Q: What does HSE give for Au<sub>4</sub>Ag<sub>3</sub>CdIn [Cm] (remark: doubtful)?
A: The energy of mixing from Au4Ag3In2 and Au4Ag3Cd2 in the C2/m structure is 4.684 meV/atom.